Simulation summary

HSE06 ΔSCF on r2SCAN+rVV10 geometries predicts that a surface Zr atom (bonded to 6 O, and to N of the adsorbate; 0.8 Å below the adsorbate-free surface's top heavy atom; one of 2 alike) beside intact adsorbed Zr(NMe2)4 on clean (-111)-oriented monoclinic ZrO2 surface (coverage 0.75 per nm²) (remark: its lab check passed, but had no case like this; its calibration, in a metal, may not carry over; at best metastable, as a reacted form is lower; less sure for a transition metal in a compound) has a core-level Zr 3d5/2 binding energy (from the vacuum level of the adsorbate-free surface, calibrated to one measured line) of 186.49 eV.